Simulation summary

1. Si(111)–SiO2 interface, Si atom (bonded to 1 H at 1.59 Å and 3 Si at 2.34 to 2.35 Å; bonded to the added H; 7.6 Å into the Si from the other interface) at interstitial H (charge +1; 9.0 Å into the Si from the interface) in a stack: HSE06 ΔSCF (remark: atoms' shifts narrowly missed their lab check; one small model of the interface; the frozen core made Si's shifts 12% too large in test molecules) core-level Si 2p binding-energy shift (relative to the same atom without the defect) 1.14 eV
2. SiO2 film on (11-20)-oriented 4H-SiC, Si atom (bonded to 2 O at 1.62 to 1.74 Å and 2 C at 1.86 to 1.88 Å; 1.9 Å from the defect's centre; 0.7 Å into the 4H-SiC from the interface) at a C vacancy (charge 0; 0.8 Å into the 4H-SiC from the interface) in a stack: HSE06 ΔSCF (remark: atoms' shifts narrowly missed their lab check; one small model of the interface; atoms move off their sites; the frozen core made Si's shifts 12% too large in test molecules) core-level Si 2p binding-energy shift (relative to the mean line inside the 4H-SiC without the defect) 1.56 eV